DFT results

## Pb5SnSe3S3 (space group P4/mmm)
SOGGA results
formation energy per atom: -0.50 eV atom⁻¹

## Sr4InSi3 (space group Pmm2)
r2SCAN results
formation energy per atom: -0.53 eV atom⁻¹

## W2Mo2Ni (space group P1)
PBEsol results
remark: doubtful: it relaxed to a cell whose proportions differ from the given one's by over 8%
formation energy per atom: 0.18 eV atom⁻¹

## SrCaPt2O6 (space group C2/m)
optB86b-vdW results
remark: doubtful: it includes the strain energy of another functional's geometry
formation energy per atom: -1.79 eV atom⁻¹